Simulation summary

Q: What does r²SCAN+rVV10 give for GeSiTe3(10-12) surface (space group P-31m)?
A: The E_vac − E_F is 4.84 eV.

Q: What does r²SCAN give for Al2La3Ge2(001) surface (space group Immm)?
A: The E_surf is 0.62 J/m^2.

Q: What does HSE give for Ni2Ca3Ge3 (space group Cmcm)?
A: The computed band-gap energy is 0.00 eV.

Task: estimate the r²SCAN result for Cu2B2Se3S (space group C2).
Answer: density 5.37 g/cm^3, energy relative to competing phases 43 meV per atom and cohesive energy 4.08 eV/atom

Q: What does HSE give for InCaI3 (space group Cmcm)?
A: The computed band-gap energy is 3.52 eV.

Task: estimate the r²SCAN result for BaPt2Si2 (space group Fddd).
Answer: ΔH_f -0.96 eV/atom

Q: What does r²SCAN give for Ca3Zn (space group Cmcm)?
A: The V/N is 34.3 Å^3/atom.

Q: What does r²SCAN give for Sn5Se6 (space group C2/m)?
A: The shear modulus is 20 GPa and the E is 52 GPa.